slab model of the orthorhombic Pbcn HfO2 (011) surface (free-standing, 8 cation layers), indexing cell 4.9 Å × 5.7 Å × 5.2 Å, H2O uptake of 2 per 38 Å² per side by r2SCAN+rVV10 (remark: not checked against measurements; sensitive to the arrangement of H) -> spacing between cation layers 1 and 2 (counted from the face with the higher vacuum level) 1.864 Å, spacing between cation layers 2 and 3 (counted from the face with the higher vacuum level) 1.933 Å, spacing between cation layers 3 and 4 (counted from the face with the higher vacuum level) 1.937 Å, spacing between cation layers 4 and 5 (counted from the face with the higher vacuum level) 1.912 Å, spacing between cation layers 5 and 6 (counted from the face with the higher vacuum level) 1.937 Å, spacing between cation layers 6 and 7 (counted from the face with the higher vacuum level) 1.933 Å